CdSnO2 (#99), constrained to the PbSnO2 lattice | rev-vdW-DF2 | calculated minimum direct energy gap 1.050 eV
ordered W0.25Mo0.75S1.25Se0.75 (#6), [010], [001] shear strain component = +2.25% | PBE0@PBE | calculated minimum direct energy gap 2.332 eV
ordered In0.75Al0.125Ga0.125S (#38), +2.4% biaxial strain in (010), no Poisson relaxation | GLLB-SC | calculated minimum direct energy gap 2.039 eV
ordered MoS1.5Se0.5 (#156) | GFN1-xTB (tight binding) (remark: doubtful: it relaxed to a cell whose proportions differ from the given one's by over 8%) | calculated minimum direct energy gap 0.937 eV